Calculated properties

Y2RhPd (P4/mmm), neutral vacant Y site (Va_Y), cell size N_atoms = 32 | HSE03 | electronic density of states near the Fermi level (within about 0.4 eV): 0.480 states/eV per atom
fluorite PaO2, Nb incorporated on the Pa sublattice (Nb_Pa), on 1 of 8 sublattice sites | PET-OMat-S (machine-learned potential) | substitution energy: 4.41 eV